{"compound": "In5As4Sb", "space_group": "I-4, tetragonal", "method": "MS-B86bl", "calculated band gap E_g [eV]": 0.00}
{"compound": "TaW2Ti", "space_group": "C2/m, monoclinic", "method": "EAM (force field)", "G_VRH [GPa]": 96.28, "Hill-averaged Young's modulus [GPa]": 250.7, "Poisson's ratio (Voigt–Reuss–Hill average)": 0.302, "longitudinal wave speed c_L in a polycrystal [km/s]": 4.786, "transverse acoustic velocity v_T in polycrystalline form [km/s]": 2.550, "Debye temperature (elastic) [K]": 331.7}
{"compound": "HfTiRu2", "space_group": "Fm-3m, cubic", "system": "+2.4% equibiaxial strain in (001), other strain components zero", "method": "PBEsol", "lowest zone-centre optic mode frequency (negative when imaginary) [cm⁻¹]": 161.8}
{"compound": "MoPd4", "space_group": "I4/m, tetragonal", "method": "r²SCAN-L", "calculated band gap E_g [eV]": 0.00}
{"compound": "Ga2AsSb", "space_group": "P3m1, trigonal", "method": "GAM", "volume per atom [Å³ per atom]": 28.2}
{"compound": "Y2AuAg", "space_group": "Amm2, orthorhombic", "method": "r2SCAN", "remark": "without LO-TO splitting", "ω_max(Γ) [cm⁻¹]": 155}
{"compound": "LaRuSn3", "space_group": "I4mm, tetragonal", "measured": "LaRuSn3 (Pr3Rh4Sn13 type, Pm-3n): band gap = 0 eV (a metal, no gap)", "method": "HSE06", "calculated band gap E_g [eV]": 0.00}
{"compound": "CuAl5", "space_group": "P2/m, monoclinic", "method": "PBEsol", "bulk modulus B [GPa]": 92}
{"compound": "Sr3InO", "space_group": "Pm-3m", "system": "+1% biaxial strain in the (001) plane", "method": "rev-vdW-DF2", "density of states within about 0.2 eV of the Fermi energy [states/eV per atom]": 0.946, "energy difference ΔE with respect to the unstrained lattice [meV atom⁻¹]": 0.576, "average in-plane stress (σ_xx + σ_yy)/2 (tensile > 0) [GPa]": 0.381}
{"compound": "Fe2Co3Ge", "space_group": "P-3m1", "method": "PBEsol", "density of states within about 0.2 eV of the Fermi energy [states/eV per atom]": 0.863, "spin polarisation near the Fermi level [%]": -57.12, "maximum spin magnetic moment on a single atom [Bohr magnetons]": 2.771}
{"compound": "RbReCl6", "space_group": "R-3, rhombohedral", "system": "(10-10) plane strained biaxially by -0.5%", "method": "r2SCAN", "unit cell dimension c [Å]": 8.545, "volumetric mass density [g/cm3]": 3.732, "nearest-neighbor distance averaged over all atoms [Å]": 2.464, "distance from rubidium to the closest atom in its first coordination shell [Å]": 3.481, "d_max from Rb to its first coordination shell [Å]": 3.661, "relative change in the (10-10) interplanar spacing [%]": 0.478}
{"compound": "Pd7Cd", "space_group": "Fm-3m, cubic", "system": "-2.4% uniaxial deformation along [110]", "method": "PBEsol", "density of states within about 0.2 eV of the Fermi energy [states/eV per atom]": 1.421, "energy difference ΔE with respect to the unstrained lattice [meV atom⁻¹]": 4.868, "stress along the uniaxial loading direction (positive for tension) [GPa]": -4.691}